Calculated properties

At the optB88-vdW level, RbKAg2Te2 (#164) shows a heat of formation of -0.7 eV atom⁻¹.

According to DFT-PBEsol, Sr2InNbO6 (#225) has a heat of formation of -2.7 eV atom⁻¹.